Computed values

Within DFT (r2SCAN), rhombohedral Zn3NiMo6N2 (R32, no. 155) is found to have a magnetic moment of 0.0 μB per atom. monoclinic Al4Pt2Ir4NbTa5Sb2 (C2, no. 5) was studied in DFT (r2SCAN), where its magnetic moment equals 0.0 μB per atom. SrAg2GeS4 (I-42m) was studied in HSE06+D3, where its magnetic moment equals 0.0 μB per atom. monoclinic SnBe2SiN4 (Pc, no. 7) was studied in DFT (r2SCAN), where its magnetic moment equals 0.0 μB per atom. Within r2SCAN+D4, rhombohedral Pr7O8Te2 (R-3m, no. 166) (remark: 4f moments left out; the magnetic order is undecided) is found to have a magnetic moment of 0.0 μB per atom. Within HSE06+D3, tetragonal InNaTe2 (I-42d, no. 122) is found to have a magnetic moment of 0.0 μB per atom. Within DFT (r2SCAN), monoclinic Ti4KO6 (P21/m, no. 11) is found to have a magnetic moment of 0.0 μB per atom. monoclinic Al59Mo10Ti11 (C2/m, no. 12) was studied in DFT (r2SCAN), where its magnetic moment equals 0.0 μB per atom. Li2BiTaO6 (P2/c) was studied in r2SCAN+rVV10, where its magnetic moment equals 0.0 μB per atom. YBiOS2 (P4/nmm) was studied in DFT (r2SCAN), where its magnetic moment equals 0.0 μB per atom. Within DFT (r2SCAN), tetragonal CuMg2 (I4/mcm, no. 140) is found to have a magnetic moment of 0.0 μB per atom. Within DFT (r2SCAN), monoclinic BiLa3S6 (P21/m, no. 11) is found to have a magnetic moment of 0.0 μB per atom.